Computed values

Within r²SCAN, orthorhombic SnZnAg$_2$Ba (space group Imm2) is found to have a Fermi-level density of states g(E$_F$) in the presence of SOC of 0.32 per eV per atom.
FeNpI6 (space group P-31m) was studied in r²SCAN+U+rVV10, where its E$_{form}$ equals -0.86 eV/atom.
rhombohedral InRu$_2$NiSc$_4$ (space group R$\bar{3}$m) was studied in r²SCAN, where its interband imaginary permittivity ε″ at 3 eV equals 14 and its interband imaginary permittivity ε″ at 5 eV equals 9.5.
monoclinic C$_7$H$_{14}$O$_6$P$_2$ (space group C2/c) was studied in r²SCAN+rVV10, where its principal component of the electric field gradient at the phosphorus site equals 6.79 ×10²¹ V/m² and its P-site field-gradient asymmetry parameter equals 0.94.
Within r²SCAN, Hf2ZrZnN (space group Cmcm) is found to have a Hf 5d electron count per atom (filled states) of 3.0, a barycentre of the filled part of the Hf 5d band referenced to the Fermi energy of -2.18 eV, a Zr 4d electron count per atom (filled states) of 3.0, a barycentre of the filled part of the Zr 4d band referenced to the Fermi energy of -2.07 eV, a Zn 3d electron count per atom (filled states) of 9.9 and a barycentre of the filled part of the Zn 3d band referenced to the Fermi energy of -7.28 eV.
Within r²SCAN+rVV10 shifted to the HSE06 gap, monoclinic triamminetrichlororhodium(III) (space group P2$_1$/m) is found to have a long-wavelength refractive index of 1.81, a high-frequency dielectric constant of 3.26, a n(589 nm) of 1.84, an optical anisotropy Δn in the long-wavelength limit of 0.033, a 589 nm birefringence of 0.038 and an Abbe coefficient of 33. In the lab, Rh(NH3)3Cl3 (phase not stated) shows a refractive index of 1.766 (least principal value).
Within r²SCAN, orthorhombic Ga$_3$PdBa (space group Cmcm) is found to have a magnitude of the Pd quadrupole coupling constant of 82.3 MHz and a Pd NQR frequency ν$_{NQR}$ (highest line) of 24.2 MHz.
TaIr2Zn (space group I4/mmm) was studied in r²SCAN, where its intensity reflection coefficient at 450 nm equals 50 %, its intensity reflection coefficient at 550 nm equals 50 %, its intensity reflection coefficient at 633 nm equals 49 % and its intensity reflection coefficient at 650 nm equals 49 %.
Within r²SCAN shifted to the HSE06 gap + spin-orbit coupling, Cs2NaBi (space group Cmcm) is found to have a long-wavelength refractive index of 2.99, a high-frequency dielectric constant of 8.96, a n(589 nm) of 2.55, an optical anisotropy Δn in the long-wavelength limit of 0.269, a 589 nm birefringence of 0.174 and an optical absorption edge at 1 μm⁻¹ (direct transitions only) of 0.55 eV.
monoclinic CoLa$_2$F$_8$ (space group C2/m) was studied in r²SCAN+U shifted to the HSE06 gap, where its long-wavelength refractive index equals 1.54, its high-frequency dielectric constant equals 2.38, its n(589 nm) equals 1.55, its optical anisotropy Δn in the long-wavelength limit equals 0.039, its 589 nm birefringence equals 0.041 and its Abbe coefficient equals 75.
Within r²SCAN, orthorhombic RuTi$_2$Hf (space group Immm) is found to have a Fermi-level density of states g(E$_F$) in the presence of SOC of 1.02 per eV per atom and an E$_{coh}$ (SOC) of 5.79 eV/atom.
rhombohedral AuAgRh$_2$Mg$_4$ (space group R$\bar{3}$m) was studied in r²SCAN, where its colour parameter L* equals 79, its color coordinate a* equals 9, its b* value equals 5 and its chroma C* equals 10.
Ba2Bi2O5 (space group P21/c) was studied in r²SCAN shifted to the HSE06 gap, where its long-wavelength refractive index equals 2.17, its high-frequency dielectric constant equals 4.73, its n(589 nm) equals 2.27, its optical anisotropy Δn in the long-wavelength limit equals 0.097, its 589 nm birefringence equals 0.131 and its Abbe coefficient equals 17.
Within r²SCAN+U, Sr2VF7 (space group P21/c) is found to have a magnetic moment at the V site of 1.56 μB.
triclinic Mo$_6$ScS$_8$ (space group P1) was studied in r²SCAN, where its Sc 3d electron count per atom (filled states) equals 1.6, its Mo 4d electron count per atom (filled states) equals 5.2, its barycentre of the filled part of the Mo 4d band referenced to the Fermi energy equals -2.64 eV, its S 3p electron count per atom (filled states) equals 4.5 and its barycentre of the filled part of the S 3p band referenced to the Fermi energy equals -3.94 eV.
trigonal cesium hexafluorostannate (space group P$\bar{3}$m1) was studied in r²SCAN, where its Cs 5p electron count per atom (filled states) equals 5.9, its Cs 5p-band center vs. VBM (occupied states) equals -3.76 eV, its Sn 5s electron count per atom (filled states) equals 0.5, its Sn 5s-band center vs. VBM (occupied states) equals -4.79 eV, its Sn 5p electron count per atom (filled states) equals 0.7 and its Sn 5p-band center vs. VBM (occupied states) equals -2.41 eV.
Within r²SCAN, hexagonal Y$_{15}$Si$_9$C (space group P6$_3$mc) is found to have a mean net atomic charge of Y from Bader analysis of 1.53 e, a mean net atomic charge of Si from Bader analysis of -2.23 e and a mean net atomic charge of C from Bader analysis of -2.43 e.
monoclinic WSr$_2$Na$_3$O$_6$ (space group C2/m) was studied in r²SCAN+U, where its m$_h$* (∥ b) equals 14 m₀ and its hole effective mass at 4° from the normal to the bc plane equals 26 m₀.
Within r²SCAN+rVV10, monoclinic BiCa$_2$NaCl$_8$ (space group P2/m) is found to have an effective mass of electrons in the [101] direction of 0.37 m₀ and an effective mass of electrons at an angle of 2° to [10$\bar{1}$] of 25 m₀.
orthorhombic VAgTl$_2$Se$_4$ (space group Fddd) was studied in r²SCAN+rVV10, where its V 3d-band center vs. VBM (occupied states) equals -2.18 eV, its Se 4p electron count per atom (filled states) equals 4.5 and its Se 4p-band center vs. VBM (occupied states) equals -2.23 eV.
Within r²SCAN+rVV10, Rb3HfS3 (space group C2/m) is found to have an E$_{coh}$ (SOC) of 4.07 eV/atom.
Within r²SCAN+U, monoclinic Cr$_2$YbK$_2$CsO$_8$ (space group Cm) is found to have a Cs 5p electron count per atom (filled states) of 5.9, a barycentre of the filled part of the Cs 5p band referenced to the Fermi energy of -8.26 eV, a K 3p electron count per atom (filled states) of 6.0, a barycentre of the filled part of the K 3p band referenced to the Fermi energy of -13.85 eV, an Yb 5d electron count per atom (filled states) of 1.1 and a barycentre of the filled part of the Yb 5d band referenced to the Fermi energy of -4.77 eV.
hexagonal Ni$_3$CaB$_2$ (space group P6/mmm) was studied in r²SCAN, where its density of states at the Fermi level equals 0.42 per eV per atom.
Within r²SCAN, tetragonal Al$_4$RhBaSi$_2$ (space group P4/mmm) is found to have an ε$_1$ at 633 nm of 6.1 and an ε$_2$ at 633 nm of 21.
tetragonal SnMgY (space group I4/mmm) was studied in r²SCAN, where its calculated band-gap energy equals 0.00 eV.
Within r²SCAN, tetragonal Fe$_5$WV$_4$ (space group P4/mmm) is found to have an average atomic basin volume of vanadium from Bader analysis of 10.6 Å^3, an average atomic basin volume of tungsten from Bader analysis of 16.3 Å^3 and an average atomic basin volume of iron from Bader analysis of 13.9 Å^3.
tetragonal PbCs$_2$I$_2$Br$_2$ (space group I4/mmm) was studied in r²SCAN+rVV10 shifted to the HSE06 gap, where its long-wavelength refractive index equals 1.98, its high-frequency dielectric constant equals 3.90, its n(589 nm) equals 2.10, its optical anisotropy Δn in the long-wavelength limit equals 0.026, its 589 nm birefringence equals 0.009 and its optical absorption edge at 1 μm⁻¹ (direct transitions only) equals 2.67 eV.
monoclinic La$_4$Sb$_2$PSe (space group P2/m) was studied in r²SCAN+rVV10, where its La 5d projected DOS at the Fermi level (states/eV per La atom) equals 0.42, its La 4f projected DOS at the Fermi level (states/eV per La atom) equals 0.064, its Sb 5s projected DOS at the Fermi level (states/eV per Sb atom) equals 0.001, its Sb 5p projected DOS at the Fermi level (states/eV per Sb atom) equals 0.085, its P 3p projected DOS at the Fermi level (states/eV per P atom) equals 0.062 and its Se 4p projected DOS at the Fermi level (states/eV per Se atom) equals 0.040.
tetragonal URb$_2$S$_4$ (space group I4/mmm) was studied in r²SCAN+rVV10, where its calculated lowest direct bandgap equals 0.67 eV and its calculated band gap in the presence of spin-orbit coupling equals 0.33 eV.
tetragonal Ag$_8$Cu$_4$La (space group I4/mmm) was studied in r²SCAN, where its volume-specific absorption cross-section σ$_{abs}$/V of a small sphere in H₂O (400–700 nm) equals 27 μm²/μm³ and its volume-specific absorption cross-section σ$_{abs}$/V of a small sphere in H₂O (700–1350 nm) equals 2.5 μm²/μm³.
MgNb2Pt9 (space group P4/mmm) was studied in r²SCAN, where its volume-specific absorption cross-section σ$_{abs}$/V of a small sphere in H₂O (400–700 nm) equals 6.7 μm²/μm³ and its volume-specific absorption cross-section σ$_{abs}$/V of a small sphere in H₂O (700–1350 nm) equals 2.5 μm²/μm³.
tetragonal IrRh$_2$Mg$_5$ (space group I4/mmm) was studied in r²SCAN, where its NN Mg–Ir separation equals 2.73 angstrom, its shortest Mg–Mg distance equals 2.73 angstrom and its NN Mg–Rh separation equals 2.73 angstrom.